L10 CuAu [P4/mmm, tetragonal]
functional: HSE06
DOS near E_F (about ±0.2 eV): 0.239 states/eV per atom

V12Cu3Ni [I4/mmm]
functional: MACE-MPA-0 (machine-learned potential)
cell volume per atom: 13.0 Å³ per atom

monoclinic Cu2Ni4Fe [C2/m, monoclinic]
functional: r2SCAN
cell volume per atom: 10.9 Å³ per atom

cubic MgSiCo2 [Fm-3m, cubic]
functional: r2SCAN
DOS near E_F (about ±0.2 eV): 0.449 states/eV per atom
average electron speed at the Fermi level: 2.795 10⁵ m/s
arithmetic mean of the Voigt and Reuss shear moduli: 110.7 GPa
Young's modulus (Voigt–Reuss–Hill average): 277.7 GPa
elastic tensor component C11: 313.9 GPa
elastic tensor component C12: 125.6 GPa

cubic PtBa4 [Pm-3m, cubic], -0.75% isotropic strain within the (001) plane
functional: HSE06
DOS near E_F (about ±0.2 eV): 0.756 states/eV per atom
energy relative to the unstrained structure: 0.683 meV atom⁻¹
average in-plane stress (tensile positive): -0.254 GPa

cubic CrCsO2 [Fd-3m, cubic]
functional: HLE17
DOS near E_F (about ±0.2 eV): 0.522 states/eV per atom
spin polarisation near the Fermi level: 100 %
largest atomic spin magnetic moment: 3.012 μ_B

cubic AlFeMnMo [F-43m, cubic]
functional: HSE12
remark: doubtful
calculated band gap: 0.25 eV

orthorhombic PtPdS4 [Pca21, orthorhombic], lattice parameters set to PdPtSe4 values
functional: PBEsol
remark: doubtful: a control may not isolate what it is meant to, or may not be quite as described
DOS near E_F (about ±0.4 eV): 0.575 states/eV per atom

tetragonal Ir4RhHf5 [P4/mmm, tetragonal]
functional: PBEsol+DMFT
maximum long-time d-shell magnetic moment in the paramagnetic phase: 0.079 μ_B
maximum short-time (τ = 0) d-shell moment: 1.226 μ_B
QP mass enhancement: 1.013

rhombohedral Ga4PdCo2Ir [R-3m, rhombohedral]
functional: r2SCAN
cell volume per atom: 13.2 Å³ per atom

SbCl5 [P21/c]
functional: vdW-DF-cx
effective mass of electrons: 0.99 mₑ

cubic Ni5Ta [F-43m, cubic]
functional: PBEsol
cell volume per atom: 11.4 Å³ per atom

Mn3CoNi4 [P4/mmm], -3% biaxial strain in the (001) plane
functional: TASK
net spin moment: 1.88 Bohr magnetons per atom

K2SI3Br3 [Fmm2], +0.8% biaxial strain in the (001) plane
functional: rMS-RPBEl
remark: doubtful
hole effective mass m_h* harmonically averaged over directions: 0.885 mₑ

tetragonal Ni8Ir [I4/mmm, tetragonal]
functional: PBEsol
cell volume per atom: 10.9 Å³ per atom

C4H4Cl2 [P-1]
functional: rVV10
remark: doubtful
hole effective mass m_h* harmonically averaged over directions: 3.183 mₑ

tetragonal Co3NbV2 [P4/mmm, tetragonal]
functional: PBEsol
remark: without LO-TO splitting
highest phonon wavenumber at q = 0 (without LO–TO splitting): 294 cm⁻¹

rhombohedral PtP [R-3m, rhombohedral], -4.5% isotropic strain within the (0001) plane
functional: PBEsol
cell volume per atom: 16.3 Å³ per atom

trigonal Fe5Ge [P-3m1, trigonal]
functional: SCAN
net spin moment: 2.13 Bohr magnetons per atom

tetragonal MnPd8 [I4/mmm, tetragonal]
functional: MACE-MPA-0 (machine-learned potential)
elastic tensor component C44: 79.45 GPa
isotropic Poisson ratio (VRH): 0.342
polycrystalline longitudinal sound velocity: 4.376 km s⁻¹
v_t (polycrystal): 2.146 km s⁻¹
θ_D from the mean sound velocity: 288.4 K

hexagonal WC [P-6m2], +3% uniaxial strain along [11-20]
functional: SOGGA
DOS near E_F (about ±0.2 eV): 0.148 states/eV per atom
energy relative to the unstrained structure: 16.37 meV atom⁻¹
applied uniaxial stress (σ > 0 for tension): 17.33 GPa

tetragonal Zn4O3Se [I-42m, tetragonal]
functional: PBEsol
calculated band gap: 0.45 eV

TiMoCN [R3m], at 9 GPa
functional: LDA
cell volume per atom: 9.4 Å³ per atom

Ni3Si [Pm-3m]
functional: PBEsol+DMFT
maximum long-time d-shell magnetic moment in the paramagnetic phase: 0.066 μ_B
maximum short-time (τ = 0) d-shell moment: 1.002 μ_B
QP mass enhancement: 1.483